A neutral Te monovacancy in a sheet of AlGeTe3 (40-atom simulation cell) was studied in HSE06 hybrid DFT, where its computed widest gap near the Fermi level equals 1.801 eV and its computed gap between filled and empty levels equals 1.801 eV.
Within DFT (PBEsol), Sc2Ir3Zn (P-3m1) is found to have a bulk modulus of 194 GPa.